We ran harmonic transition-state theory on rev-vdW-DF2 on the reaction SiF* → F* + Si* on Ni/Si-terminated NiSi(010) (axes b < a < c) (remark: this method missed its lab check on barriers) and found that its log10 of the forward rate constant in s⁻¹ at 200 °C is 4.4, its log10 of the forward rate constant in s⁻¹ at 300 °C is 5.8, its log10 of the forward rate constant in s⁻¹ at 400 °C is 6.8 and its common logarithm of the rate constant of the back reaction in s⁻¹ per site, at 300 °C and unit coverages is 6.1.